| Compound | Case | Method | Remark | Result |
|---|---|---|---|---|
| rocksalt magnesium oxide | Hg substituting for Mg (Hg_{Mg}), M_tot = 0 μ_B at q = 0, M_tot = 1 μ_B at q = -1 | DD-r²SCAN | such values missed their lab check | luminescence band width at 0 K for capture of a hole by the defect with charge -1 0.76 eV |
| amorphous In-Ga-Zn-O (In:Ga:Zn = 1:1:2) | Zn atom (neighbours O at 1.94, 1.98 and 2.08 Å; H at 1.66 Å; nearest metal Zn at 2.68 Å; 1.66 Å from the defect) at an O vacancy holding one H (charge +1; as H on metal; the missing O was bonded to 1 In and 2 Zn; nearest metals Zn at 1.9 Å, Zn at 1.9 Å, In at 2.8 Å, Ga at 3.2 Å and Ga at 3.4 Å) | HSE06 ΔSCF on r²SCAN geometries | not checked against measurements; a learned potential made the glass; without the cell's charged background, about 0.2 eV higher per unit of positive charge | XPS chemical shift ΔEb of the Zn 2p level relative to its mean in the defect-free film 0.60 eV |